Calculated properties

| Crystal | Symmetry | Case | Theory | Result |
|---|---|---|---|---|
| Cd5S2Se3 | C2 | - | r2SCAN+D3(BJ)-ATM | calculated width of the largest electronic gap close to EF 1.237 eV; calculated occupied-unoccupied gap 1.237 eV |
| Cd3Hg2Te5 | Cm | neutral Cd-on-Hg antisite, 30-atom cell | HSE12 | calculated width of the largest electronic gap close to EF 1.174 eV; calculated occupied-unoccupied gap 1.174 eV |
| K3CrO8 | I-42m | neutral K vacancy (8-fold site), 24-atom cell | HSE06 | calculated width of the largest electronic gap close to EF 2.776 eV; calculated occupied-unoccupied gap 0.055 eV; total spin magnetic moment of the cell 1 Bohr magnetons; maximum local spin moment 1.508 Bohr magnetons |
| Mg3Cd2Zn2O7 | Cm | Al_Zn center (site 1 of 2), 1 in 6 | HSE06 | calculated width of the largest electronic gap close to EF 2.360 eV; calculated occupied-unoccupied gap 0.000 eV |